{"compound": "V_O–N complex near the a-Al2O3/1L-WSe2 interface", "system": "distance from interface 1 into the amorphous Al2O3: 1.7 Å", "method": "HISS", "remark": "one site in one model; one charge is only metastable; the same calculation in HSE06 missed its lab check", "(+1/0) charge transition level above the VBM of monolayer WSe2 [eV]": -0.26, "(0/-1) charge transition level above the VBM of monolayer WSe2 [eV]": -0.12}